DFT results

ScNi4Au (F-43m), +3.6% uniaxial strain along [111]; r2SCAN (remark: without LO-TO splitting); highest Γ-point phonon frequency 354 1/cm
LaYInZn (F-43m); PET-OMat-S (machine-learned potential); lowest optical phonon frequency at Γ (imaginary shown as negative) 88.39 1/cm
ScCoAl5 (P4/mmm); MACE-MPA-0 (machine-learned potential); lowest optical phonon frequency at Γ (imaginary shown as negative) 168.1 1/cm
NbAu2Ag (P4/mmm); HSE06; computed bandgap 0.00 eV
defect zinc-blende Si3P4; MACE-MPA-0+D3(BJ) (machine-learned potential); V/N 18.2 Å³/atom
In2Ga2P3Bi (R3m); r2SCAN; ρ 5.400 g/cc; ⟨d_NN⟩ 2.501 Å; lattice parameter along the a axis 4.172 Å; length of lattice vector c 41.07 Å; average distance from the Bi site to its 4 nearest neighbors 2.665 Å
TiNiGe (P4/nmm); HSE06; computed bandgap 0.00 eV
ordered KMgP0.5As0.5 (P4mm); PET-OMAD-S (machine-learned potential); bulk elastic modulus 29 GPa
NaBC (P6_3/mmc), -1.5% biaxial strain in the (0001) plane; r²SCAN+D3(BJ)-ATM; E_strained − E_unstrained 8.036 meV per atom; mean in-plane stress σ_∥ (positive = tensile) -9.484 GPa
K2CdGeS4 (I-4); rMS-RPBEl; V/N 29.4 Å³/atom
ordered Cs0.5Rb1.5S (P-4m2); HSE06 (remark: without LO-TO splitting); highest Γ-point phonon frequency 177 1/cm
GdGa3O6 (R3), +1.2% uniaxial strain along [0001]; HSE06 (remark: without LO-TO splitting); highest Γ-point phonon frequency 693 1/cm